rock-salt AmSe by r2SCAN+rVV10 -> magnetisation 1.51 T, spin polarisation at Fermi level 66 %